Q: What does r2SCAN give for orthorhombic Ti8Ga4N (space group Pmmm, #47) (remark: the magnetic order is undecided)?
A: The maximum local magnetic moment is 0.82 μB, the saturation magnetization is 0.26 T, the Fermi-level spin polarization magnitude is 25 % and the energy of the lowest non-ferromagnetic order relative to the ferromagnetic state is 2 meV per magnetic atom.

Task: estimate the r2SCAN result for Gd4Cu2O (space group I4/mmm) (remark: the magnetic order is undecided).
Answer: maximum local magnetic moment 7.10 μB, saturation magnetization 0.00 T, Fermi-level spin polarization magnitude 0.00 % and energy of the lowest non-ferromagnetic order relative to the ferromagnetic state -2 meV per magnetic atom

Task: estimate the r2SCAN result for cubic Sc6In2N (space group Fm-3m, #225) (remark: the magnetic order is undecided).
Answer: maximum local magnetic moment 0.16 μB, saturation magnetization 0.14 T, Fermi-level spin polarization magnitude 34 % and energy of the lowest non-ferromagnetic order relative to the ferromagnetic state 3 meV per magnetic atom

Task: estimate the r²SCAN+U result for tetragonal BiFeO3.
Answer: maximum local magnetic moment 3.73 μB, saturation magnetization 0.00 T and energy of the lowest non-ferromagnetic order relative to the ferromagnetic state -139 meV per magnetic atom
When BiFeO3 (R3c) is measured, the saturation magnetisation is 0.03213 T (298 K, weak ferromagnetism of thin film, fields up to 10 kOe, VSM). When BiFeO3 (perovskite, R3c) is measured, the ordered moment is 3.7 μB (for Fe, neutron diffraction).

Task: estimate the r2SCAN result for trigonal Al13Ti3O21 (space group P-3, #147).
Answer: maximum local magnetic moment 0.06 μB, saturation magnetization 0.01 T and Fermi-level spin polarization magnitude 1 %

Task: estimate the r2SCAN result for Ti5C2N (space group R-3m) (remark: the magnetic order is undecided).
Answer: maximum local magnetic moment 0.22 μB, saturation magnetization 0.00 T, Fermi-level spin polarization magnitude 0.00 % and energy of the lowest non-ferromagnetic order relative to the ferromagnetic state -4 meV per magnetic atom

Task: estimate the r2SCAN result for rhombohedral TiVO3 (space group R-3, #148).
Answer: maximum local magnetic moment 1.86 μB, saturation magnetization 0.00 T and energy of the lowest non-ferromagnetic order relative to the ferromagnetic state -286 meV per magnetic atom

Q: What does r²SCAN+U give for tetragonal KNaFeAlO4 (space group P41, #76)?
A: The maximum local magnetic moment is 3.71 μB, the saturation magnetization is 0.00 T and the energy of the lowest non-ferromagnetic order relative to the ferromagnetic state is -175 meV per magnetic atom.

Q: What does r2SCAN give for Mn3Fe2CoNi3 (space group P4mm)?
A: The maximum local magnetic moment is 3.77 μB, the saturation magnetization is 2.30 T, the Fermi-level spin polarization magnitude is 44 % and the energy of the lowest non-ferromagnetic order relative to the ferromagnetic state is 8 meV per magnetic atom.

Q: What does PBEsol give for D019 Ni3In (remark: the magnetic order is undecided)?
A: The maximum local magnetic moment is 0.19 μB, the saturation magnetization is 0.12 T, the Fermi-level spin polarization magnitude is 64 % and the energy of the lowest non-ferromagnetic order relative to the ferromagnetic state is 1 meV per magnetic atom.

Q: What does r2SCAN give for cubic Mn3Co4Al (space group Im-3m, #229)?
A: The maximum local magnetic moment is 2.97 μB, the saturation magnetization is 1.54 T, the Fermi-level spin polarization magnitude is 88 % and the energy of the lowest non-ferromagnetic order relative to the ferromagnetic state is 64.3 meV per magnetic atom.

Q: What does r2SCAN give for tetragonal MgTi2O4?
A: The maximum local magnetic moment is 0.65 μB, the saturation magnetization is 0.00 T and the energy of the lowest non-ferromagnetic order relative to the ferromagnetic state is -12 meV per magnetic atom.

Task: estimate the r2SCAN result for tetragonal MnB (space group I41/amd, #141).
Answer: maximum local magnetic moment 2.25 μB, saturation magnetization 1.52 T, Fermi-level spin polarization magnitude 6 % and energy of the lowest non-ferromagnetic order relative to the ferromagnetic state 11 meV per magnetic atom
In experiments on MnB (Pnma), the saturation moment per atom is 0.96 μB (extrapolated to 0 K).

Task: estimate the r2SCAN result for rhombohedral MgVO2 (space group R-3m, #166).
Answer: maximum local magnetic moment 2.08 μB, saturation magnetization 0.00 T and energy of the lowest non-ferromagnetic order relative to the ferromagnetic state -343 meV per magnetic atom

Task: estimate the r2SCAN result for TiV8Zn3Ga2C4 (space group P-6m2) (remark: the magnetic order is undecided).
Answer: maximum local magnetic moment 0.23 μB, saturation magnetization 0.00 T, Fermi-level spin polarization magnitude 0.00 % and energy of the lowest non-ferromagnetic order relative to the ferromagnetic state -4 meV per magnetic atom

Task: estimate the r2SCAN result for hexagonal TaWC2 (space group P-6m2, #187) (remark: the magnetic order is undecided).
Answer: maximum local magnetic moment 0.12 μB, saturation magnetization 0.11 T and Fermi-level spin polarization magnitude 12 %

Q: What does r2SCAN give for cubic Sc6In2O (space group Fm-3m, #225)?
A: The maximum local magnetic moment is 0.30 μB, the saturation magnetization is 0.24 T, the Fermi-level spin polarization magnitude is 74 % and the energy of the lowest non-ferromagnetic order relative to the ferromagnetic state is 18 meV per magnetic atom.

Task: estimate the r2SCAN result for HoCoNi2Be2 (space group Cmmm) (remark: 4f moments left out).
Answer: maximum local magnetic moment 0.92 μB, saturation magnetization 0.00 T, Fermi-level spin polarization magnitude 0.00 % and energy of the lowest non-ferromagnetic order relative to the ferromagnetic state -20 meV per magnetic atom

Q: What does r2SCAN give for Ti3N (space group R-3m)?
A: The maximum local magnetic moment is 0.43 μB, the saturation magnetization is 0.00 T, the Fermi-level spin polarization magnitude is 0.00 % and the energy of the lowest non-ferromagnetic order relative to the ferromagnetic state is -6 meV per magnetic atom.

Task: estimate the r2SCAN result for gamma-TiAl (space group P4/mmm, #123) (remark: the magnetic order is undecided).
Answer: maximum local magnetic moment 0.36 μB, saturation magnetization 0.00 T, Fermi-level spin polarization magnitude 0.00 % and energy of the lowest non-ferromagnetic order relative to the ferromagnetic state -1 meV per magnetic atom

Task: estimate the r2SCAN result for cubic HfTi2W (space group Fm-3m, #225).
Answer: maximum local magnetic moment 0.59 μB, saturation magnetization 0.31 T, Fermi-level spin polarization magnitude 12 % and energy of the lowest non-ferromagnetic order relative to the ferromagnetic state 4.8 meV per magnetic atom

Task: estimate the r2SCAN result for hexagonal Ti6SnO (space group P63/m, #176) (remark: the magnetic order is undecided).
Answer: maximum local magnetic moment 0.68 μB, saturation magnetization 0.06 T, Fermi-level spin polarization magnitude 21 % and energy of the lowest non-ferromagnetic order relative to the ferromagnetic state -6.7 meV per magnetic atom

Task: estimate the PBEsol result for hexagonal Y3P (space group P63/mmc, #194) (remark: the magnetic order is undecided).
Answer: maximum local magnetic moment 0.36 μB, saturation magnetization 0.10 T, Fermi-level spin polarization magnitude 6 % and energy of the lowest non-ferromagnetic order relative to the ferromagnetic state 1 meV per magnetic atom

Q: What does r2SCAN give for hexagonal CoRu7 (space group P-6m2, #187)?
A: The maximum local magnetic moment is 1.44 μB, the saturation magnetization is 0.00 T, the Fermi-level spin polarization magnitude is 0.00 % and the energy of the lowest non-ferromagnetic order relative to the ferromagnetic state is -39 meV per magnetic atom.